Simulation summary

## W3MoS8, sheet, +1% uniaxial strain in its plane, at right angles to a shortest lattice vector
HSE06@PBE results
CBM depth below vacuum: 3.59 eV

## PbSeO3, atomically thin sheet
HSE06@PBE results
CBM depth below vacuum: 5.02 eV

## Sn2STe, atomically thin sheet, both in-plane lattice constants changed by +2%
LAK results
CBM depth below vacuum: 3.33 eV

## PbFI, atomically thin sheet, both in-plane lattice constants changed by +0.75%
PBE results
CBM depth below vacuum: 4.31 eV